Calculated properties

* Si at the Σ3 (110) twist grain boundary in bcc W, substituting for W, 1.17 solute atoms per nm²: PBEsol + Landauer transport (remark: the same calculation in r2SCAN missed its lab check on pure metals' clean boundaries; the functionals differ widely on the added resistance; may not be converged) solute-induced increase in specific grain boundary resistance 0.11 fΩ m², RA 1.46 fΩ m², average electron reflection coefficient 56.4 %, Landauer–Büttiker conductance per unit area 0.3862 ×10¹⁵ S/m²
* F at the (21-31) twin boundary in hcp Ru, substituting for Ru, 1.07 solute atoms per nm²: r2SCAN + Landauer transport (remark: this method missed its lab check on pure metals' clean boundaries; may not be converged) solute-induced increase in specific grain boundary resistance 0.072 fΩ m², RA 0.840 fΩ m², average electron reflection coefficient 56.0 %, Landauer–Büttiker conductance per unit area 0.6672 ×10¹⁵ S/m²
* Ni solute at the Σ13(320)[001] symmetric tilt grain boundary of fcc Cu, substituted for Cu, areal solute concentration 4.34 atoms/nm²: PBEsol + Landauer transport (remark: the same calculation in r2SCAN missed its lab check on pure metals' clean boundaries; the solute hardly binds there; the solute's site lies off the boundary plane; may not be converged) solute-induced increase in specific grain boundary resistance 0.071 fΩ m², RA 0.186 fΩ m², average electron reflection coefficient 17.9 %, Landauer–Büttiker conductance per unit area 0.9578 ×10¹⁵ S/m²